scalar-relativistic PBE0 predicts that an isolated pair of neutral Kr and Sb atoms (lowest electronic state found, relative to the separate atoms) (remark: not checked against measurements) has an interaction energy ΔE_int at 3.5 Å of 0.097 eV and an interaction energy ΔE_int at 3.75 Å of 0.039 eV. CCSD(T)//ωB97X-D3(BJ) predicts that gaseous ZnMeCl (name: chloro(methyl)zinc) (remark: not checked against measurements) has an adiabatic ionization energy of 10.34 eV, an AEA of 0.11 eV and an anion VDE of 1.21 eV. HSE gives a defect pair of a missing Si atom and an O-on-N antisite defect in sinoite (Si₂N₂O) (charge 0, spin 1/2, about C1 symmetry, nucleus: Si with 1 O at 1.62 Å and 3 N at 1.70 to 1.89 Å, 3.08 Å from the atom with the most spin) a spin density integrated over the atom's Voronoi cell of 0.018 electrons, a site-projected net spin of s character (PAW sphere) of 0.003 electrons, a p-orbital spin population in the atom's PAW sphere of 0.005 electrons and an integrated d spin density inside the atomic PAW sphere of 0.003 electrons. r²SCAN gives Al-doped antipolar orthorhombic Pbca ZrO₂ with 12.5% Al on the cation sites and 3.12% charge-compensating O vacancies on the O sites (stress-free, one quasi-random Zr28Al4O62 cell) (remark: not checked against measurements) a shortest edge length of the pseudo-cubic unit cell of 5.027 Å, a pseudocubic lattice parameter bpc, with apc ≤ bpc ≤ cpc of 5.077 Å and a maximum pseudocubic lattice parameter of 5.190 Å. r2SCAN-D4//ωB97X-D3(BJ) predicts that the gas-phase dissociative ionization e⁻ + AlMe2(NMe3) → AlMe2⁺ + NMe3 + 2 e⁻ (remark: not checked against measurements) has a thermochemical threshold Eth(0 K) of 7.29 eV. RPBE predicts that diffusion of the Si self-interstitial along the (211) twin boundary in C11b MoSi2 (remark: not checked against measurements) has a point-defect segregation energy from bulk MoSi₂ (negative if exothermic) of -3.78 eV. HSE06 ΔSCF on r2SCAN+rVV10 geometries gives an Al atom (bonded to 3 C, and to O of the surface) of intact adsorbed AlEt3 on OH- and H-passivated Si(100)-2×1 (one of each per dimer, OH lining one side of the row and H the other) (coverage 0.85 per nm²) (remark: its lab check passed, but had no case like this; its calibration, in a metal, may not carry over) an Al 2p3/2 BE (vs. E_vac of the adsorbate-free surface, one-point calibration to experiment) of 76.45 eV. harmonic transition-state theory on rev-vdW-DF2 gives the reaction CH₂CH* → CH₂* + CH* on Si-terminated IrSi(011) (axes b < a < c) (remark: this method missed its lab check on barriers) a 200 °C forward rate constant, log10(k/s⁻¹) of -2.5, a 300 °C forward rate constant, log10(k/s⁻¹) of 0.2, a 400 °C forward rate constant, log10(k/s⁻¹) of 2.1 and a base-10 logarithm of the per-site reverse rate constant in s⁻¹ at 300 °C and unit coverages of 7.1. LAK on r2SCAN geometries gives an O atom (bonded to 4 In; 3.02 Å from the defect) at an O vacancy holding one H (charge +1; as H on metal; the missing O was bonded to 1 In, 1 Ga and 1 Zn; nearest metals Zn at 1.7 Å, In at 2.1 Å, Ga at 2.5 Å, Ga at 3.0 Å and Zn at 3.6 Å) in amorphous indium gallium zinc oxide with an atomic ratio of In:Ga:Zn = 2:1:1 (remark: such values missed their lab check; a learned potential made the glass; includes a lasting rearrangement of the glass) an electric quadrupole coupling constant C_Q of the O-17 nucleus of -1.49 MHz. rev-vdW-DF2 predicts that an ordered monolayer of the aminosilane C22H49NSi (O-H* + R-SiMe2(NMe2) → O-SiMe2R* + HNMe2, R = octadecyl) on α-quartz SiO₂(0001) with a surface concentration of geminal silanols of 9.7 × 10¹⁴ cm⁻² (2.44 molecules per nm², 2 per cell) (remark: this kind of calculation missed its lab check; such changes were mostly too negative) has a surface-dipole contribution to the work function change on coating (vacuum-level step, no band bending) of -0.97 eV. DFT-LDA predicts that polar orthorhombic (Pca21) ZrO₂ with Sr on 3.12% of the cation sites and compensating vacancies on 1.56% of the O sites ((001) film at -2% biaxial strain, one quasi-random Zr31SrO63 cell) (remark: not checked against measurements) has a calculated band gap Eg (counting any defect levels) of 3.6 eV. B2GP-PLYP-D3(BJ)//ωB97X-D3(BJ) predicts that the polar dissociation of an isolated Mo(C₂H₄)(CO) molecule to Mo(C₂H₄)⁻ and CO⁺ by electron impact (remark: not checked against measurements; a ground state's spin is unsure) has a thermochemical threshold Eth(0 K) of 14.81 eV. optB88-vdW//rev-vdW-DF2 gives cyclo[C(CH₂CH₂)CHCHCHCH]_ad + O_ad → cyclo[C(CHCH₂)CHCHCHCH]_ad + OH_ad on the (10-11) surface of Ru (remark: not checked against measurements) a surface reaction energy ΔE, each adsorbate in its own cell of -0.16 eV. HSE gives F on C's site next to a vacancy of Si in 4H-SiC (space group P63mc) (in its lowest form at each charge) (remark: not checked against measurements) a P_min (q = -1, EF at VBM), lowest principal value of the elastic dipole tensor Pij (P > 0 for expansion) of 4.0 eV, a middle of the three eigenvalues of the elastic dipole P, charge state q = -1, Fermi level pinned at the VBM, P > 0 for expansion of 4.6 eV and a largest principal elastic dipole component, q = -1, Fermi level referenced to and set at the VBM (positive sign for lattice dilation) of 10.4 eV. r2SCAN+rVV10 gives a Pca2_1 ZrO₂ (001) slab in vacuum (6 cation layers) (polar axis c, with 1 H2O taken up on each face per 27 Å² cell, faces named by its polarization as cut) (remark: not checked against measurements; the film left that phase as it relaxed, and what it became depends on the search) a slab energy in excess of the bulk crystal and free H₂O at 0 K, divided by the total area of both surfaces of 0.659 J/m² and an excess energy over the bulk monoclinic (P21/c) polymorph and free H₂O molecules at 0 K of 217.8 meV per cation. transition-state theory on PBE0-D3(BJ) predicts that the gas-phase reaction GaMe2(OiPr) → GaMe2(OH) + propene (remark: not checked against measurements) has a log10(k∞/s⁻¹) at 200 °C of -14.6, a log10(k∞/s⁻¹) at 300 °C of -9.6 and a log10(k∞/s⁻¹) at 400 °C of -6.1.